| Compound | Case | Functional | Remark | Integrated IR absorption intensity per cell, summed over both in-plane polarisations [km/mol] |
|---|---|---|---|---|
| amorphous SiO2 surface carrying 4.1 × 10¹⁴ OH/cm² | band of the Si-O stretch of OH bonded to Si (the lower in wavenumber of 2 such; one mode per cell) at the reacting site after the step O-H* + O-Hf(OH)3* → (O)2Hf(OH)2* + H2O (earlier: HfCl4 binds at O-H and loses Cl as HCl, then H2O replaces the grafted group's Cl with OH, releasing HCl (three times)), in-plane cell area of 1.5 nm² | PBEsol | not checked against measurements; one small patch, and a learned potential made the glass; the product may have lower forms; rough, from few k-points | 140 |